DFT results

When the strontium copper oxide SrCu₂O₄ (space group I4₁/a, no. 88) is calculated with r2SCAN, the strongest infrared line is 641 cm-1, the strongest infrared line's intensity is 837 km/mol, the total infrared intensity is 2528 km/mol and the highest polar longitudinal frequency is 682 cm-1. We ran r2SCAN and HSE06 on the barium silver niobium oxide Ba₃AgNb₂O₉ (space group C2/m, no. 12) and found that its strongest infrared line is 523 cm-1, its strongest infrared line's intensity is 3311 km/mol, its total infrared intensity is 22403 km/mol and its highest polar longitudinal frequency is 812 cm-1. When AlVAsO6 (space group P42nm) is calculated with r2SCAN+U and HSE06, the strongest infrared line is 295 cm-1, the strongest infrared line's intensity is 3772 km/mol, the total infrared intensity is 11458 km/mol and the highest polar longitudinal frequency is 862 cm-1. When Al₂SiO₄F₂ (space group Pnma, no. 62) is calculated with r2SCAN, the strongest infrared line is 865 cm-1, the strongest infrared line's intensity is 798 km/mol, the total infrared intensity is 6080 km/mol and the highest polar longitudinal frequency is 1052 cm-1. We ran r2SCAN on alpha-PbBiVO₅ and found that its strongest infrared line is 734 cm-1, its strongest infrared line's intensity is 1986 km/mol, its total infrared intensity is 8385 km/mol and its highest polar longitudinal frequency is 896 cm-1. When the dysprosium nickel gallium sulfide Dy₃NiGaS₇ (space group P6₃, no. 173) is calculated with r2SCAN and HSE06, the strongest infrared line is 210 cm-1, the strongest infrared line's intensity is 1522 km/mol, the total infrared intensity is 4881 km/mol and the highest polar longitudinal frequency is 406 cm-1. We ran r2SCAN+rVV10 and r2SCAN on the barium strontium magnesium phosphide BaSrMgP₂ (space group Cmc2₁, no. 36) and found that its strongest infrared line is 301 cm-1, its strongest infrared line's intensity is 498 km/mol, its total infrared intensity is 2605 km/mol and its highest polar longitudinal frequency is 350 cm-1. We ran r2SCAN on Ga3AlN4 (space group P-43m) and found that its strongest infrared line is 572 cm-1, its strongest infrared line's intensity is 5584 km/mol, its total infrared intensity is 7366 km/mol and its highest polar longitudinal frequency is 792 cm-1.